First-principles data

compound	symmetry	experiment	method	remark	magnetic moment [μB/atom]
AlPO4	I-4, #82	-	r2SCAN meta-GGA	-	0.00
Hg3O2	P-1, #2	-	DFT (PBEsol)	-	0.00
K6Au3Bi	Fm-3m, #225	-	r2SCAN meta-GGA	-	0.00
Cr2O3F	Amm2, #38	-	r2SCAN+U+rVV10	-	0.83
NiRuOF6	Cm, #8	-	r2SCAN+U	the magnetic order is undecided	0.11
Mn3Ga4Si3N10	P1, #1	-	r2SCAN meta-GGA	-	0.00
Co2TaAl	Fm-3m, #225	saturation moment per atom 0.375 μB (L2_1)	r2SCAN meta-GGA	-	0.50
LaScSiO5	C2/c, #15	-	DFT (PBE)	-	0.00
BaInGe	P6_3/mmc, #194	-	r2SCAN meta-GGA	-	0.00
Mn3Al	Fm-3m	-	r2SCAN meta-GGA	-	0.94
NaLi2Ba3F9	P6_3/mmc, #194	-	r2SCAN meta-GGA	-	0.00
HfVO3	R3c	-	r2SCAN+U	-	0.00